Computed values

formula & system & method & remark & lower end of the estimated range of log10 of the TiN(100) versus SiO$_{2}$ uptake-rate ratio at 350 °C & log10 of the TiN(100)/SiO$_{2}$ uptake rate ratio, upper limit, at 350 °C \\
\hline
pristine TiN(100) against an amorphous SiO$_{2}$ surface carrying 4.1 OH groups per nm² & initial uptake of RuO4 after the inhibitor butyl(dimethylamino)dimethylsilane (100 Pa; a full layer wherever it stays), precursor at 10 Pa & transition-state theory on optB88-vdW//r²SCAN+rVV10 (no better than guessing on published processes) & r2SCAN+rVV10 missed its lab check on sticking probabilities; first steps on ideal surfaces, not a film's selectivity; one patch of a glass that a learned potential made; the limits are for a further step that takes 1 s or no time; the slab has a lower form; this approach missed its lab check on selectivity; uptake on SiO2 may be too high; uptake on TiN(100) may be too high & 5.9 & 8.7 \\